{"formula": "bare Ru(0001) vs. amorphous Si3N4 (4.3 nm⁻² NH2, 4.3 nm⁻² NH)", "case": "initial uptake of bis(2,4-dimethylpentadienyl)ruthenium after the inhibitor acetylacetone (enol) (100 Pa; a full layer wherever it stays), precursor at 10 Pa", "xc": "transition-state theory on r2SCAN+rVV10 (no better than guessing on published processes)", "remark": "this method missed its lab check on sticking probabilities; first steps on ideal surfaces, not a film's selectivity; one patch of a glass that a learned potential made; the slab has a lower form; this approach missed its lab check on selectivity; uptake on Ru(0001) may be too high", "log10 of the relative uptake rate on Ru(0001) versus Si3N4 at 150 °C": 2.9, "log10 of the relative uptake rate on Ru(0001) versus Si3N4 at 250 °C": 0.6, "log10 of the relative uptake rate on Ru(0001) versus Si3N4 at 350 °C": -0.5}